## AlN (aluminum nitride) (Fm-3m), at T = 300 K
r²SCAN results
cubic forces at classical thermal displacements percent of harmonic: 10
four phonon percent of heat carrying phonons scattering: 6
tunnelling percent of conductivity: 1